First-principles data

1. short-circuited Mo(110)/wurtzite Al0.67Sc0.33N(0001)/Mo(110) capacitor, 8 cation planes thick, ordered alloy with zigzag chains of the rarer cation, bcc Mo strained to fit the film, abrupt single-domain model, with 1 N removed and 1 O added for each outermost cation at its top interface, at the top electrode: LDA on r2SCAN+rVV10 geometries (remark: the same calculation in r2SCAN+rVV10 missed its lab check; includes any change in the interface's bonding) n-type Schottky barrier for P away from the electrode relative to P toward it 0.11 eV
2. A-type La2O3, substitutional zirconium on the lanthanum site paired with an oxygen interstitial, charge 0, spin 1/2, about Cs symmetry, nucleus: La with 8 O at 2.38 to 2.98 Å, 2.98 Å from the atom with the most spin, mean of 2 alike: hybrid DFT (HSE06) (remark: this charge is never the stable one; the isotropic part lacks core polarization) principal ¹³⁹La hyperfine coupling of smallest magnitude -16.6 MHz, intermediate-magnitude principal value of the ¹³⁹La hyperfine tensor -17.4 MHz, lanthanum-139 principal hyperfine constant A_zz (largest in magnitude) -20.9 MHz
3. C interstitial at the asymmetric Σ27 (1 -4 1)/(-11 -4 5) grain boundary in fcc Ir (35.4° misorientation), site 18 of 148, sorted from most to least stable with an ML potential, 1.06 solute atoms nm⁻²: DFT (r2SCAN) shortest carbon-iridium distance 1.93 angstrom, Bader charge of the C solute -0.51 e, Voronoi polyhedron volume of the C impurity 11.1 Å3
4. wurtzite ZnO with Ca on 50% of the cation sites, stress-free, one quasi-random Zn24Ca24O48 cell: DFT (LDA) (remark: not checked against measurements) ε_⊥(0) relative to c at fixed strain 8.59, static dielectric constant parallel to c at constant strain, ε_∥^S 14.25